Computed values

zinc-blende ZnSe (space group F-43m), I on Se's site
functional: HSE06 + a hydrogenic model with r2SCAN's band mass
remark: the host's gap may be too narrow; this method missed its lab check
E(1+/0) - E<sub>VBM</sub>: 2.40 eV
E<sub>CBM</sub> - E(1+/0): 0.02 eV

quartz (SiO<sub>2</sub>) (space group P3<sub>2</sub>21), pair made of interstitial oxygen and a zirconium dopant on a silicon site, net spin moment: 0 μB for charge 0, 1 μB for charge -1
functional: r2SCAN meta-GGA
remark: this method missed its lab check
E(0/1-) - E<sub>VBM</sub>: 2.66 eV
E<sub>CBM</sub> - E(0/1-): 3.95 eV

substitutional defect As_W in an unsupported 2H-WS<sub>2</sub> sheet one monolayer thick
functional: r2SCAN+rVV10 + spin-orbit coupling
remark: such values missed their lab check
E(1+/0) - E<sub>VBM</sub>: -0.12 eV
E<sub>CBM</sub> - E(1+/0): 1.83 eV
defect level ε(+1/0) with respect to the vacuum level: -5.84 eV
E(0/1-) - E<sub>VBM</sub>: 0.86 eV
E<sub>CBM</sub> - E(0/1-): 0.85 eV
defect level ε(0/-1) with respect to the vacuum level: -4.86 eV

monoclinic ZrO2 (space group P21/c), Ni on Zr's site, net spin 2 μB at charge 0 and 1 μB at charge -1
functional: DD-r2SCAN
remark: the same atoms are lower as another defect
E(0/1-) - E<sub>VBM</sub>: 1.49 eV
E<sub>CBM</sub> - E(0/1-): 4.52 eV

InAl<sub>3</sub>P<sub>4</sub> (space group P-43m), gold dopant on an indium site, ordered phase of the alloy
functional: G0W0@r2SCAN + r2SCAN relaxation energies
remark: spin-orbit coupling matters here, and is left out; less sure for a partly filled d or f shell; the host's gap may be too narrow; not converged with the cell's size; not checked against measurements
E(1-/2-) - E<sub>VBM</sub>: 1.52 eV

MgZnSe<sub>2</sub> (space group P-4m2), chromium in an interstitial position, ordered phase of the alloy
functional: DD-RSH-CAM
remark: a lower state may be missing; less sure for a partly filled d or f shell; this method missed its lab check
E(2+/1+) - E<sub>VBM</sub>: 1.61 eV
E<sub>CBM</sub> - E(2+/1+): 2.14 eV

m-HfO<sub>2</sub>, pair made of copper in an interstitial position and a lanthanum dopant on a hafnium site, net spin moment: 1 μB for charge +1, 0 μB for charge 0
functional: r2SCAN meta-GGA
remark: this method missed its lab check
E(1+/0) - E<sub>VBM</sub>: 1.89 eV
E<sub>CBM</sub> - E(1+/0): 2.69 eV

Si-I, substitutional cadmium atom, net spin moment: 2 μB for charge 0, 1 μB for charge -1
functional: DD-r2SCAN
remark: the spin is unsure
E(0/1-) - E<sub>VBM</sub>: 0.47 eV
E<sub>CBM</sub> - E(0/1-): 0.67 eV
measured: Si (Fd-3m): defect level above the valence band = 0.55 eV (for Cd, acceptor), defect level below the conduction band = 0.45 eV (for Cd, acceptor)

rhombohedral YOF (space group R-3m), Cr on Y's site
functional: DD-RSH-CAM
remark: less sure for a partly filled d or f shell; the host's gap may be too wide; this method missed its lab check
E(2+/1+) - E<sub>VBM</sub>: 1.48 eV
E<sub>CBM</sub> - E(2+/1+): 7.04 eV
E(1+/0) - E<sub>VBM</sub>: 3.28 eV
E<sub>CBM</sub> - E(1+/0): 5.24 eV
E(0/1-) - E<sub>VBM</sub>: 4.64 eV
E<sub>CBM</sub> - E(0/1-): 3.88 eV

bixbyite In2O3 (space group Ia-3), C on O's site, net spin 1 μB at charge +3 and 0 μB at charge +2
functional: HISS
remark: it has rearranged away from the named sites; a lower state was found; one charge is never the lowest (negative U); this method missed its lab check
E(3+/2+) - E<sub>VBM</sub>: 2.05 eV
E<sub>CBM</sub> - E(3+/2+): 1.49 eV

rutile GeO<sub>2</sub> (space group P4<sub>2</sub>/mnm), silver in an interstitial position
functional: DD-RSH-CAM + a hydrogenic model with r2SCAN's band mass
remark: a lower state may be missing; less sure for a partly filled d or f shell; the host's gap may be too wide; this method missed its lab check
E(1+/0) - E<sub>VBM</sub>: 5.17 eV
E<sub>CBM</sub> - E(1+/0): 0.02 eV

beta-Ga<sub>2</sub>O<sub>3</sub>, potassium dopant on a gallium site, Wyckoff letter i, multiplicity 4, bonded to 6 O, mean bond length 2.00 Å
functional: HSE06 hybrid DFT
remark: the host's gap may be too narrow
E(0/1-) - E<sub>VBM</sub>: 1.34 eV
E<sub>CBM</sub> - E(0/1-): 2.86 eV

4H-SiC, aluminum dopant on a carbon site, at a hexagonal (h) C lattice site, total spin moment 2 μB in the +1 charge state and 1 μB in the 0 charge state
functional: HSE06 hybrid DFT
remark: the same atoms are lower as another defect; the spin is unsure
E(1+/0) - E<sub>VBM</sub>: 1.34 eV
E<sub>CBM</sub> - E(1+/0): 1.80 eV

w-AlN, pair made of a nitrogen vacancy defect and an aluminum vacancy defect, net spin moment: 1 μB for charge -1, 0 μB for charge -2
functional: HSE06 hybrid DFT
E(1-/2-) - E<sub>VBM</sub>: 2.54 eV
E<sub>CBM</sub> - E(1-/2-): 3.06 eV

ferroelectric LiNbO<sub>3</sub> (space group R3c), lead dopant on a lithium site
functional: G0W0@r2SCAN + r2SCAN relaxation energies
remark: spin-orbit coupling matters here, and is left out; the host's gap is unsure; not converged with the cell's size; not checked against measurements
E(3+/1+) - E<sub>VBM</sub>: 2.63 eV

rhombohedral BaTiO<sub>3</sub>, rhodium dopant on a titanium site
functional: r2SCAN with HSE06 band edges
remark: less sure for a partly filled d or f shell; a charge may not be stable; the host's gap is unsure
E(1+/0) - E<sub>VBM</sub>: 1.40 eV
E<sub>CBM</sub> - E(1+/0): 2.56 eV
E(0/1-) - E<sub>VBM</sub>: 1.58 eV
E<sub>CBM</sub> - E(0/1-): 2.38 eV

Si<sub>2</sub>CN<sub>4</sub> (space group Aea2), palladium dopant on a carbon site
functional: HSE06 hybrid DFT
remark: less sure for a partly filled d or f shell; the carriers may be the host's own; a charge may not be stable; the host's gap may be too narrow
E(2+/1+) - E<sub>VBM</sub>: 0.65 eV
E<sub>CBM</sub> - E(2+/1+): 5.13 eV
E(2-/3-) - E<sub>VBM</sub>: 4.10 eV
E<sub>CBM</sub> - E(2-/3-): 1.68 eV

zinc-blende GaAs (space group F-43m), Rh on Ga's site, net spin 1 μB at charge +1 and 2 μB at charge 0
functional: r2SCAN meta-GGA
remark: the spin is unsure; this method missed its lab check
E(1+/0) - E<sub>VBM</sub>: 0.32 eV
E<sub>CBM</sub> - E(1+/0): 0.64 eV

ZrSiO<sub>4</sub> (space group I4<sub>1</sub>/amd), gold dopant on a zirconium site
functional: r2SCAN with HSE06 band edges
remark: spin-orbit coupling matters here, and is left out; less sure for a partly filled d or f shell; a charge may not be stable; the carriers may be the host's own; the host's gap may be too narrow
E(3+/1+) - E<sub>VBM</sub>: 0.23 eV
E<sub>CBM</sub> - E(3+/1+): 6.22 eV

an extra Ni atom in amorphous MgSiO3, mean over cells' lowest sites
functional: HSE06 on r2SCAN geometries
remark: not checked against measurements; a learned potential made the glass; charge or spin leaves the guest in some cells; inside a band
E(3+/2+) - E<sub>VBM</sub>: -0.42 eV

GaAlSb<sub>2</sub> (space group P-4m2), calcium dopant on an aluminum site, ordered phase of the alloy
functional: DD-RSH-CAM
remark: spin-orbit coupling matters here, and is left out; may be too deep; this method missed its lab check
E(0/1-) - E<sub>VBM</sub>: 0.20 eV
E<sub>CBM</sub> - E(0/1-): 0.96 eV

excess Al atom in non-crystalline Ge<sub>2</sub>As<sub>3</sub>Se<sub>5</sub>, mean of per-cell minimum-energy sites
functional: r2SCAN meta-GGA
remark: not checked against measurements; a learned potential made the glass; the guest binds to a flaw of the glass in some cells; a charge between them is left out, as it didn't stay on the guest; inside a band
E(3+/1+) - E<sub>VBM</sub>: -0.14 eV

Zn<sub>4</sub>SeS<sub>3</sub> (space group P-43m), sodium dopant on a zinc site, ordered phase of the alloy
functional: DD-RSH-CAM
remark: a lower state may be missing; this method missed its lab check
E(1+/1-) - E<sub>VBM</sub>: 0.59 eV
E<sub>CBM</sub> - E(1+/1-): 3.12 eV

cubic Sc2O3 (space group Ia-3), vacancy of O, net spin 1 μB at charge +1 and 0 μB at charge 0
functional: HISS
remark: this method missed its lab check
E(1+/0) - E<sub>VBM</sub>: 4.87 eV
E<sub>CBM</sub> - E(1+/0): 1.78 eV

BiSbTe<sub>3</sub> (space group P2/m), gallium dopant on a bismuth site, ordered phase of the alloy
functional: HSE06 hybrid DFT
remark: an unsure finite-size correction; spin-orbit coupling matters here, and is left out; a charge may not be stable; a lower state may be missing; this method missed its lab check
E(0/2-) - E<sub>VBM</sub>: 0.44 eV
E<sub>CBM</sub> - E(0/2-): 0.19 eV

HfZrO<sub>4</sub> (space group Cmmm), calcium dopant on a hafnium site
functional: r2SCAN with HSE06 band edges + a polaron self-interaction correction
remark: the host's gap may be too narrow
E(1-/2-) - E<sub>VBM</sub>: 0.85 eV
E<sub>CBM</sub> - E(1-/2-): 4.45 eV

sinoite (Si<sub>2</sub>N<sub>2</sub>O), pair made of a phosphorus dopant on a silicon site and a carbon dopant on a nitrogen site, most stable configuration of each charge state
functional: r2SCAN meta-GGA
remark: the pair may not be bound; not checked against measurements
E(0/2-) - E<sub>VBM</sub>: 4.93 eV
pressure dependence of the (0/-2) level above E<sub>V</sub>, d(E<sub>T</sub> − E<sub>V</sub>)/dP: 54 meV/GPa
pressure coefficient of the (0/-2) transition level relative to the conduction band, as depth below the CBM: 13 meV/GPa

wurtzite InN (space group P63mc), interstitial Mn
functional: r2SCAN with HSE06 band edges
remark: an unsure finite-size correction; a lower state may be missing; less sure for a partly filled d or f shell; a charge may not be stable; this method missed its lab check
E(3+/2+) - E<sub>VBM</sub>: 0.03 eV
E<sub>CBM</sub> - E(3+/2+): 0.65 eV

excess Ni atom in non-crystalline AlN, mean of per-cell minimum-energy sites
functional: r2SCAN meta-GGA
remark: not checked against measurements; a learned potential made the glass
E(2+/1+) - E<sub>VBM</sub>: 0.37 eV
E(1+/0) - E<sub>VBM</sub>: 1.14 eV

β-Si3N4 (space group P63/m), C on N's site next to interstitial H, on the N site with 3 Si neighbours at a mean 1.74 Å, net spin 1 μB at charge -1 and 0 μB at charge -2, in a metastable form at charge -1
functional: r2SCAN meta-GGA
remark: one charge is never the lowest (negative U); the pair isn't bound at some charges; this method missed its lab check
E(1-/2-) - E<sub>VBM</sub>: 2.68 eV
E<sub>CBM</sub> - E(1-/2-): 2.31 eV

Al<sub>2</sub>SbAs (space group P-4m2), tellurium dopant on an arsenic site, ordered phase of the alloy
functional: HSE06 + a hydrogenic model with r2SCAN's band mass
remark: spin-orbit coupling matters here, and is left out; this method missed its lab check
E(1+/0) - E<sub>VBM</sub>: 1.32 eV
E<sub>CBM</sub> - E(1+/0): 0.02 eV

hafnon (HfSiO<sub>4</sub>), pair made of a silicon-on-hafnium antisite defect and a fluorine dopant on an oxygen site, most stable configuration of each charge state
functional: HSE06 hybrid DFT
remark: not checked against measurements
E(0/1-) - E<sub>VBM</sub>: 5.08 eV
pressure dependence of the (0/-1) level above E<sub>V</sub>, d(E<sub>T</sub> − E<sub>V</sub>)/dP: 40 meV/GPa
pressure coefficient of the (0/-1) transition level relative to the conduction band, as depth below the CBM: -16 meV/GPa